{"compound": "CdZnTe2", "space_group": "R3m", "system": "-2.25% biaxial strain in the (0001) plane, other dimensions held", "method": "bond-order (force field)", "remark": "without LO-TO splitting", "highest zone-center phonon frequency [cm⁻¹]": 238}
{"compound": "LaScF6", "space_group": "P2/m", "system": "on the lattice of LaLuF6", "method": "DFT (PBEsol)", "calculated band gap [eV]": 4.7}
{"compound": "hafnium tin selenide HfSn3Se8", "space_group": "I-42m, no. 121", "method": "SevenNet-l3i5 (machine-learned potential)", "remark": "without LO-TO splitting", "highest zone-center phonon frequency [cm⁻¹]": 213}
{"compound": "stannite ZnCu2GeTe4", "system": "+3% uniaxial strain along [001]", "method": "DFT-LDA", "energy relative to the unstrained cell [meV/atom]": 3.419, "uniaxial stress, positive in tension [GPa]": 1.434}
{"compound": "TaHf3Se2Te6", "space_group": "P3m1", "method": "vdW-DF2", "calculated band gap [eV]": 0.0}
{"compound": "γ′-Fe4C", "system": "no spin", "method": "DFT (PBE)", "lattice constant a [Å]": 3.681, "density [g/cm³]": 7.836, "mean distance to the nearest neighbour [Å]": 1.993}
{"compound": "PbCdI4", "space_group": "P3m1", "system": "+3.6% biaxial strain in the (0001) plane, other dimensions held", "method": "PET-OMAD-S+D3(BJ) (machine-learned potential)", "energy relative to the unstrained cell [meV/atom]": 12.39, "mean in-plane stress, positive in tension [GPa]": 1.463}
{"compound": "TiWCo6 intermetallic", "space_group": "P4/mmm, no. 123", "method": "DFT (PBEsol)", "calculated band gap [eV]": 0.0}